Computed values

| crystal | space group | system | experiment | functional | remark | static relative permittivity |
|---|---|---|---|---|---|---|
| K2PdS2 | Immm | - | - | r²SCAN+D3(BJ) | - | 8.3 |
| monoclinic bismuth tantalate | Cm | - | BiTaO4 (phase not stated): static permittivity = 43.5 (ceramic, microwave frequency) | r²SCAN | - | 19.3 |
| Na3AlGa2O6 | C2/m | - | - | r²SCAN | - | 9.4 |
| CuAlTe2 | I-42d | - | - | r²SCAN+D3(BJ) | - | 10.0 |
| elpasolite cesium silver bismuth chloride | - | -2.4% biaxial strain in (001), no Poisson relaxation | - | PBEsol | - | 11.9 |
| tetragonal ordered Mg0.4Hg0.2Zn0.4Se | I-4m2 | - | - | PBEsol | doubtful | 11.3 |
| Rb2Cs2ThO4 | C2/m | - | - | r²SCAN+D4 | - | 11.4 |
| rhombohedral cadmium hafnate | R-3 | same cell size and shape as CaHfO3 | - | PBEsol | - | 17.8 |